1. trigonal Sn2Pb3Si3 (tin lead silicide) (P3m1), external pressure of 2 GPa: optB86b-vdW density of states within about 0.2 eV of the Fermi energy 0.309 states/eV per atom
2. monoclinic Au-Ag compound Au5Ag (P2/m), under biaxial strain of -1.2% in the (001) plane: PET-OMAD-S (machine-learned potential) elastic strain energy 2.502 meV/atom, half-trace of the in-plane stress tensor (compression negative) -2.098 GPa
3. orthorhombic Fe-Ag-Co compound Fe2AgCo (Cmmm): DFT-PBE magnetization M 1.77 Bohr magnetons per atom
4. hexagonal Ti-Mo-Co compound TiMoCo6 (P-6m2), under biaxial strain of -1.2% in the (0001) plane: EAM (force field) elastic strain energy 3.467 meV/atom, half-trace of the in-plane stress tensor (compression negative) -3.873 GPa